Simulation summary

formula; space group; case; theory; result
BiFeO3; R3m; -; r2SCAN with spin–orbit coupling; "orbital magnetic moment of iron with spins along c 0.019 μ_B; μ_orb of Fe (spins ∥ a) 0.016 μ_B"
Al3AuPtNiZr3; P-6, no. 174; 197Au Mössbauer spectrum; r2SCAN meta-GGA; "quadrupole splitting ΔE_Q of Au -0.82 mm/s; main component V_zz of the EFG tensor at Au -7.71 ×10²¹ V/m²; gold electric field gradient (EFG) asymmetry parameter 0.00"